Formula  Space group  System  Theory  Result  experiment
Ge₂InTe₅Y  P3m1  -  rev-vdW-DF2  lattice constant a 4.276 Å; lattice constant c 17.13 Å  -
CdTe  -  Cl_Te, 1 in every 16 substituted  PBE  lattice constant a 6.610 Å; mean distance from the doped site to its 4 nearest neighbours 2.913 Å; change in volume per atom 0.664 %  -
Ge₃Si₂Sn  P3m1  -  PBEsol  lattice constant a 4.055 Å; lattice constant c 9.968 Å  -
Hf₂Si  I4/mcm  -  LDA  lattice constant a 6.456 Å; lattice constant c 5.111 Å; density 12.01 g/cm³; mean distance to the nearest neighbour 2.686 Å; shortest distance between two atoms 2.555 Å  a = 6.48, c = 5.21 Å (tetragonal), density = 11.49 g/cm³ (Al2Cu type)
PbPtTh  P6̄2m  -  r²SCAN  lattice constant a 7.652 Å; lattice constant c 4.367 Å; density 14.27 g/cm³; mean distance to the nearest neighbour 2.949 Å; mean distance from Pt to its 9 nearest neighbours 3.057 Å  -
Al₂Mo  P4/mmm  W_Mo, 1 in every 12 substituted  PBE  lattice constant a 4.571 Å; lattice constant c 2.756 Å; mean distance from the doped site to its 10 nearest neighbours 2.688 Å; change in volume per atom 0.099 %  -
Br₂Cl₃Cs₃IRb₃  Cmm2  Te_Br, 1 in every 6 substituted  PBEsol  lattice constant a 5.815 Å; lattice constant b 17.45 Å; lattice constant c 8.377 Å; mean distance from the doped site to its 14 nearest neighbours 3.908 Å; change in volume per atom 1.015 %  -
ZrPtSi  F-43m  Lu substituting for Zr, 1 in 8  PBE  lattice constant a 6.151 Å; mean distance from the doped site to its 4 nearest neighbours 2.728 Å; change in volume per atom 1.042 %  -
CdZnO2  R3m  -  PBE  lattice constant a 3.428 Å; lattice constant c 17.23 Å  -
Co₄Fe₂InSb  R3̄m  -  PBE  lattice constant a 4.245 Å; lattice constant c 20.75 Å  -
Sc3Ta3Cd2  P-4m2  Nb substituting for Ta (next to 4 Cd, 4 Sc and 4 Ta), 1 in 12  PBE  lattice constant a 4.362 Å; lattice constant c 8.492 Å; mean distance from the doped site to its 12 nearest neighbours 3.009 Å; change in volume per atom -0.013 %  -
HfSi₄Ti  F222  Ni_Si (14-fold site), 1 in every 24 substituted  PBEsol  lattice constant a 4.891 Å; lattice constant b 8.351 Å; lattice constant c 8.710 Å; mean distance from the doped site to its 14 nearest neighbours 2.826 Å; change in volume per atom 0.062 %  -
spinel MgGa2O4  Fd-3m  -  PBE  lattice constant a 8.457 Å  a = 8.295 Å (spinel)
Ge₃N₄  I4̄3d  O_N, 1 in every 16 substituted  PBEsol  lattice constant a 6.848 Å; mean distance from the doped site to its 3 nearest neighbours 1.932 Å; change in volume per atom 1.799 %  -
Al₇As₄GaSb₄  P1  -  r²SCAN  lattice constant a 4.196 Å; lattice constant b 7.258 Å; lattice constant c 13.89 Å  -
AlAsGaSb  P3m1  -  PBE  lattice constant a 4.224 Å; lattice constant c 13.89 Å  -
alpha-cristobalite GeO₂  P4₁2₁2  Al_Ge, 1 in every 8 substituted  PBEsol  lattice constant a 5.042 Å; lattice constant c 7.130 Å; mean distance from the doped site to its 4 nearest neighbours 1.751 Å; change in volume per atom 2.453 %  -
CuInSe2  P-4m2  -  r²SCAN  lattice constant a 4.125 Å; lattice constant c 5.780 Å  -
Hf₃O₈Zr  I4̄2m  -  PBEsol  lattice constant a 5.049 Å; lattice constant c 10.30 Å  -
Al₂Hg₃S₆  R3  Mg_Al (site 1 of 2), 1 in every 6 substituted  r²SCAN  lattice constant a 6.967 Å; lattice constant c 19.27 Å; mean distance from the doped site to its 4 nearest neighbours 2.471 Å; change in volume per atom -0.037 %  -
Ti2HfCN2  Imm2  Sn substituting for Ti (site 1 of 2), 1 in 10  PBEsol  lattice constant a 3.104 Å; lattice constant b 4.363 Å; lattice constant c 9.320 Å; mean distance from the doped site to its 6 nearest neighbours 2.221 Å; change in volume per atom 2.172 %  -
AlBa₂O₆Ta  Fm3̄m  Hf_Al, 1 in every 4 substituted  PBEsol  lattice constant a 8.023 Å; mean distance from the doped site to its 6 nearest neighbours 2.043 Å; change in volume per atom 3.233 %  -
RhTe₂  Pnnm  -  PBEsol  lattice constant a 5.410 Å; lattice constant b 6.429 Å; lattice constant c 4.089 Å; density 8.362 g/cm³; mean distance to the nearest neighbour 2.649 Å; shortest distance between two atoms 2.649 Å  RhTe2 (pyrite, Pa-3): density = 8.84 g/cm³ (polycrystal)
Ti2NbAl5  Pmm2  -  PBEsol  lattice constant a 3.880 Å; lattice constant b 3.998 Å; lattice constant c 8.116 Å  -